Calculated properties

With ωB97M-V/SMD//B3LYP-D4, we obtain for the first transition state for breaking the Si-C bond of Si(OH)3-CH3 (SiCOH low-k cluster model) with OH⁻ in aqueous solution (6 further explicit waters, etchant at 1 mol/L, associative path; at this point: Si-O forms and H transfer) a Wiberg bond order between the central Si and the leaving C of 0.79, an intrinsic atomic orbital partial charge on the central silicon atom of 1.79 e, a net atomic charge of the leaving C from IAO population analysis of -0.92 e and a Wiberg bond index (WBI) for the incipient Si–O bond of 0.21.
With HSE06, we obtain for a Nb-on-Si substitution (Nb_Si) in 4H-silicon carbide (4H polytype, charge 0, spin 1/2, on the quasi-cubic site of Si, about C1 symmetry, nucleus: Si with 4 C at 1.86 to 1.90 Å, 3.22 Å from the atom with the most spin) (remark: not fully relaxed; the isotropic part lacks core polarization) a smallest-magnitude principal value of the ²⁹Si hyperfine tensor of -35.2 MHz, a middle principal silicon-29 HFC value by magnitude of -35.3 MHz and a ²⁹Si principal hyperfine coupling constant of largest magnitude of -40.2 MHz.
Calculations on the dissociation of aqueous [Ge(C2H3O2)(C2H4O2)(OH)3] into H⁺ and [Ge(C2H3O2)2(OH)3]⁻ (ligand, in any protonation state: acetate) with ωB97M-V/SMD//B3LYP-D4 with 12 explicit outer waters plus a DLPNO-CCSD(T) correction found without them (remark: the same calculation in ωB97M-V/SMD missed its lab check; the method's mean absolute error on like measurements is 1.9 log units) yield a pKa value at 25 °C of 0.6.
With r²SCAN+rVV10, we obtain for Ti_3 cluster adsorbed on Pt(111) (lowest flat-lying form) a minimum intra-cluster Ti-Ti bond length of 3.40 Å, a closest contact with a surface Pt atom of 2.27 Å, a qB(cluster) of 3.89 e, a net Hirshfeld spin moment of the cluster of 0.6 μB and an adhesion energy relative to the free cluster frozen in its supported geometry (positive = bound) of 15.83 eV.
Calculations on a Ga atom (neighbours O at 1.89, 1.96, 2.10, 2.17 and 2.27 Å; H at 1.63 Å; nearest metal Ga at 2.97 Å; 1.63 Å from the defect) at interstitial H (charge -1; as H on metal; nearest metals Ga at 1.6 Å, Zn at 2.2 Å, Ga at 2.5 Å, Zn at 2.9 Å and Zn at 3.0 Å) in non-crystalline Ga-Zn oxide of metal composition Ga:Zn = 1:1 with r2SCAN (remark: not checked against measurements; a learned potential made the glass; usually not the lowest form at this charge; without the cell's charged background, about 0.2 eV higher per unit of positive charge; with the core hole its sign may differ) yield a Ga 1s binding energy shift in the initial-state approximation, relative to the Ga mean in the pristine film of -0.03 eV and an initial-state Ga 1s core-level binding energy shift relative to the same atom in the defect-free structure of -0.44 eV.
Calculations on the etch step (*O)SiF3 + H(g) → *OH + SiF3(g) (H• breaking the last Si-O back bond, from the O side; once the site has reacted with 2 HF) on amorphous SiO2 with 4.1 F per nm² (at a site where one Si atom starts bonded to F at 1.56, F at 1.57, F at 1.57, O at 1.60 Å, 1.45 nm² cell) with rev-vdW-DF2//r²SCAN+rVV10 (remark: not checked against measurements; one patch of a glass that a learned potential made; one site of one small amorphous model; the surface is metastable, as it has a lower form) yield a pre-reaction adsorption energy, negative for a bound state of -0.09 eV and a net reaction energy including product desorption, relative to the separated reactants of 0.60 eV.
Calculations on an O atom (bonded to 3 In; to 4 In without the defect; 3.58 Å from the defect) at an O vacancy with one H 3.8 Å away (charge -1; as H on metal; the missing O was bonded to 3 In; the metals nearest to the vacant site are In at 1.8 Å, In at 1.9 Å, In at 2.2 Å, In at 3.5 Å and In at 3.5 Å) in amorphous In2O3 with r2SCAN (remark: such values missed their lab check; a learned potential made the glass; it may ionize in a larger cell; metals trap two of the electrons, and in HSE06 such forms are almost never as stable as charge +1) yield a nuclear quadrupole coupling constant C_Q of ¹⁷O of 3.56 MHz and an asymmetry parameter of the nuclear quadrupole interaction of 0.27.
With ωB97M-V//ωB97X-D3(BJ), we obtain for the gas-phase dissociative electron attachment e⁻ + V(tBu)Cl3 → V(tBu)Cl2⁻ (rearranged) + Cl (remark: not checked against measurements) a thermochemical threshold at 0 K of 1.25 eV.
Calculations on the gas-phase abstraction Ni(Me-amd)2 + H → Ni(CH3NC(CH3)NCH2)(Me-amd) + H2 (Me-amd: N,N'-dimethylacetamidinate) with r²SCAN-D4//ωB97X-D3(BJ) (remark: the same calculation in ωB97M-V missed its lab check on transition metals' reaction enthalpies; spin-contaminated) yield an enthalpy change from reactants to products at 298 K of -96.5 kJ/mol.
With G0W0@ωB97X-D3(BJ)//ωB97X-D3(BJ), we obtain for gaseous Fe(CO)4(PMe3) (name: tetracarbonyl(trimethylphosphine)iron) (remark: not checked against measurements) a binding energy of occupied level 1 counted down from the HOMO, degenerate levels counted once of 7.5 eV, a binding energy of occupied level 2 counted down from the HOMO, degenerate levels counted once of 8.6 eV, a binding energy of occupied level 3 counted down from the HOMO, degenerate levels counted once of 10.6 eV, a binding energy of occupied level 4 counted down from the HOMO, degenerate levels counted once of 12.7 eV, a binding energy of occupied level 5 counted down from the HOMO, degenerate levels counted once of 14.0 eV and a binding energy of occupied level 6 counted down from the HOMO, degenerate levels counted once of 14.2 eV.
With harmonic transition-state theory on rev-vdW-DF2, we obtain for the reaction Ta(CH3O)4(NH2)* → Ta(CH3OH)(CH3O)3(NH)* on N-terminated ε-TaN(10-11) (remark: this method missed its lab check on barriers; a bond is so stretched that an adsorbate may be little more than its pieces) a log10(kf/s⁻¹) at 200 °C of -0.1, a log10(kf/s⁻¹) at 300 °C of 2.0 and a log10(kf/s⁻¹) at 400 °C of 3.6.
Calculations on Al-terminated θ-CuAl2(001) with subsurface interstitial O (the most weakly bound atom of an adsorbed layer of 5.5 O atoms/nm² (4 per cell), with the others left on the surface, most stable site 2.15 to 5 Å deep) with rev-vdW-DF2 yield a lowest of three vibrational eigenfrequencies with only the O atom free to move of 357 cm-1, an O vib. freq. (fixed host, 2nd highest of 3 modes) of 394 cm-1 and a largest of the three oxygen vibration frequencies in the rigid-lattice approximation of 506 cm-1.
Calculations on the band of the bend of H bonded to two Si (mixed with the bend of SiH bonded to two Si; the higher in wavenumber of 2 such; one mode per cell) at the reacting site after the step Cl* + H* → HCl(g) (with both atoms from the first of two neighbouring top atoms that aren't dimerised (SiH-Cl and SiH-H); each site atom also has an outer H) on otherwise H-covered Si(001)-2×1 (2.4 nm² cell) with PBEsol (remark: not checked against measurements; the product may have lower forms) yield an out-of-plane IR intensity per cell of 0.1 km/mol.
Calculations on a Nb-on-Co substitution (Nb_Co) in cobalt disilicide in Fm-3m (rich limits set by the pure elements or spontaneous vacancies, ignoring other compounds) with PBEsol on r²SCAN geometries (remark: not checked against measurements) yield a Nb impurity formation energy in the Co-rich limit, referenced to bulk Nb of 2.90 eV and a Nb impurity formation energy in the Si-rich limit, referenced to bulk Nb of 1.17 eV.
Calculations on Al,Gd-codoped polar orthorhombic (Pca2_1) Hf0.5Zr0.5O2 with Al on 6.25% and Gd on 6.25% of the cation sites and compensating vacancies on 3.12% of the O sites (stress-free, one quasi-random Hf14Zr14Al2Gd2O62 cell, lowest unconstrained path found for polarization reversal in 32 formula units) with r²SCAN+rVV10 (remark: 4f levels left out) yield a VTS per cation of 33.27 Å3 and a theoretical VBM–CBM gap (at the transition state) of 4.37 eV.
Calculations on Al on Cd's site at the Cd core of the Frank partial of interstitial type in cadmium telluride in F-43m (Burgers vector 1/3⟨111⟩, line along ⟨110⟩, fault plane (111), lowest core structure found, one defect per 18.5 Å of line) with r2SCAN (remark: this method missed its lab check in Si; includes the potential of a charged line, which depends on the cell) yield a defect–dislocation binding energy for q = +1, positive for attraction of 0.54 eV.
Calculations on the reaction Zr(NMe2)4 → Zr(NMe2)3* + NMe2* (dissociative adsorption) on clean (100) surface of TiN (1.16 nm² cell) with rev-vdW-DF2//r²SCAN+rVV10 (remark: r2SCAN+rVV10 missed its lab check on barriers; crowded by its periodic images; its electronic state is in doubt) yield a forward reaction barrier from the adsorbed state of 1.10 eV, a ΔETS with reactants at infinite separation as reference of -1.57 eV, an activation energy for the back reaction of 0.61 eV and an effective energy barrier (largest climb from any state to any later state on the path) of 1.10 eV.
Calculations on NH2* on Ir(100) (1.19 nm² cell) with optB88-vdW//rev-vdW-DF2 yield a mean reaction energy per adsorbate for forming the adlayer from NH3(g) and H2(g), at 0.8 nm⁻² of -1.08 eV, a mean reaction energy per adsorbate for forming the adlayer from NH3(g) and H2(g), at 3.4 nm⁻² of -1.03 eV, a mean reaction energy per adsorbate for forming the adlayer from NH3(g) and H2(g), at 5.0 nm⁻² of -0.94 eV, a mean reaction energy per adsorbate for forming the adlayer from NH3(g) and H2(g), at 6.7 nm⁻² of -0.88 eV, a mean reaction energy per adsorbate for forming the adlayer from NH3(g) and H2(g), at 7.6 nm⁻² of -0.74 eV and a mean reaction energy per adsorbate for forming the adlayer from NH3(g) and H2(g), at 8.4 nm⁻² of -0.63 eV.
With PBEsol, we obtain for the band of the symmetric Mo-N stretch of N bonded to C and three Mo (mixed with the motion of the slab's own bonds; one mode per cell) at the reacting site after the step NMe2* → NMe* + CH3* (earlier: NMe2 is adsorbed alone) on Mo(110) (clean) (1.1 nm² cell) (remark: not checked against measurements; the product may have lower forms) an out-of-plane IR intensity per cell of 0.1 km/mol.
With HSE06-D3(BJ)//r²SCAN+rVV10, we obtain for the reaction Sn* + 4 F* + 2 HBr(g) → Sn vacancy + SnF2Br2(g) + 2 HF(g) at a top Sn atom (originally bonded to 5 O and 1 F) on rutile SnO2(110) fluorinated to a coverage of 9.3 F atoms/nm² (1.29 nm² cell) (remark: r2SCAN+rVV10 missed its lab check on which materials etch; sensitive to the slab's thickness) a ΔE_rxn per atom removed (overall reaction) of 4.37 eV.
With rev-vdW-DF2, we obtain for Co(CH3N(CH2)CH2CH2N(CH3)CH3) adsorbed on Al/Co-terminated CoAl(110) precovered with 2.2 I per nm² (0.91 nm² cell) a longest Co-N bond length in the adsorbate of 2.21 Å, a longest C-N bond length in the adsorbate of 1.54 Å and an intra-adsorbate C–C bond length of 1.52 Å.
Calculations on H_ad–Ru_W complex, free-standing 2H-phase WSe2 single layer with r²SCAN+rVV10 yield a most stable charge state for EF at midgap of 0.00 e.
With RPBE ΔSCF on r²SCAN+rVV10 geometries, we obtain for a C atom (bonded to 3 F, and to Ru of the surface) of intact adsorbed CF3 on Ru(0001) surface with a monolayer of hydrogen adsorbed at fcc hollow sites (coverage 0.99 per nm²) (remark: its lab check passed, but had no case like this; at best metastable, as a reacted form is lower) a C 1s core-level binding energy relative to EF (calibrated against one experimental peak) of 289.19 eV.
With PBEsol, we obtain for Zn_6 cluster adsorbed on Al(111) (lowest form found, unreacted with the surface) (remark: the same calculation in r2SCAN+rVV10 missed its lab check; a larger cell may hold a lower, longer shape) an energy per atom to break the cluster up completely into isolated adatoms on the surface of 0.38 eV, a dissociation energy for loss of one atom as an isolated adatom of 0.49 eV, an energy per atom above the bulk-metal reference of 0.24 eV, a binding energy per atom relative to free atoms (positive = bound) of 1.34 eV, an energy to split into supported clusters of 4 and 2 atoms of 0.67 eV and an energy to split into supported clusters of 3 and 3 atoms of 0.71 eV.
With optB86b-vdW on r²SCAN geometries, we obtain for nickel impurity atoms dissolved in hafnium diboride in P6/mmm (rich limits set by the pure elements or spontaneous vacancies, ignoring other compounds) (remark: not checked against measurements; may not be converged with the cell's size; this route is in doubt) an equilibrium activation energy for diffusion by the interstitial mechanism, relative to its most stable site (Hf-rich limit) of 7.62 eV and an equilibrium activation energy for diffusion by the interstitial mechanism, relative to its most stable site (B-rich limit) of 6.71 eV.
Calculations on the 36 Ga atoms in a-In–Ga–Zn–O with cation ratio In:Ga:Zn = 2:3:1 (defect-free, quenched sample 8) with r2SCAN (remark: such values missed their lab check; a learned potential made the glass) yield an all-site mean magnitude of C_Q (eQV_zz/h) for ⁷¹Ga of 16.8 MHz, a mean absolute ⁷¹Ga C_Q of the 20 GaO4 sites of 16.9 MHz and a mean absolute ⁷¹Ga C_Q of the 16 GaO5 sites of 16.8 MHz.
With CCSD(T)//ωB97X-D3(BJ), we obtain for the protonolysis reaction WOCl4(g) + CH3SH(g) → WO(CH3S)Cl3(g) + HCl(g) (remark: the same calculation in ωB97M-V missed its lab check on activation energies; its basis overbinds saddles with such heavy atoms, so the barrier is probably too low) a H(TS) − H(separated reactants) at 298 K on the singlet (S = 0) surface of 12.8 kJ/mol.
Calculations on O_i near a-Al2O3 on β-Ga2O3(-201) (4.2 Å into the β-Ga2O3 from interface 1, bonded to 2 O at charge +2, bonded to 3 Ga at charge -2, Fermi level at the VBM of β-Ga2O3, against O2 molecules) with HISS (remark: one site in one model; not converged with the cell's size; not checked against measurements) yield a ΔHf (q = -2) of 9.98 eV.
With HSE06 on r²SCAN+rVV10 geometries, we obtain for orthorhombic Pca2₁ ZrO2 (clamped to the polar phase's (101) plane at -3% biaxial strain, in its own lowest orientation) (remark: not checked against measurements) a highest occupied level relative to that of the polar Pca2_1 film, aligned at the anions of 0.00 eV and a ΔEC relative to the polar Pca21 film (aligned at the anions) of 0.00 eV.
With r2SCAN, we obtain for iron impurity atoms dissolved in silver in Fm-3m (remark: this method missed its lab check on differences between solutes) an equilibrium vacancy-mechanism diffusion activation energy Q, measured from its lowest-energy site of 1.52 eV.
Calculations on gaseous Ti(NMe2)3 (name: tris(dimethylamido)titanium) with binary-encounter-Bethe (BEB) theory on G0W0 levels//ωB97X-D3(BJ) (remark: not checked against measurements) yield a Maxwell-averaged electron ionisation rate coefficient ⟨σv⟩ at Te = 2 eV of 1.7e-15 m³/s, a Maxwell-averaged electron ionisation rate coefficient ⟨σv⟩ at Te = 3 eV of 9.6e-15 m³/s, a Maxwell-averaged electron ionisation rate coefficient ⟨σv⟩ at Te = 5 eV of 5e-14 m³/s and a Maxwell-averaged electron ionisation rate coefficient ⟨σv⟩ at Te = 10 eV of 2.3e-13 m³/s.
Calculations on a shorted capacitor of wurtzite Zn0.67Mg0.33O (0001) between Si-ended CoSi2(111) electrodes (8 cation planes thick, ordered alloy with zigzag chains of the rarer cation, fluorite-type CoSi2 strained to fit the film, single domain, planes counted from the interface that the polarization points away from) with r²SCAN+rVV10 (remark: not checked against measurements; an electrode reconstructed; an interface reacted) yield a layer-resolved density of states at EF for cation layer 1 of 0.024 per eV per cation, a layer-resolved density of states at EF for cation layer 2 of 0.0016 per eV per cation, a layer-resolved density of states at EF for cation layer 3 of 0.00026 per eV per cation, a layer-resolved density of states at EF for cation layer 4 of 5.3e-05 per eV per cation, a layer-resolved density of states at EF for cation layer 5 of 2.4e-05 per eV per cation and a layer-resolved density of states at EF for cation layer 6 of 9.1e-05 per eV per cation.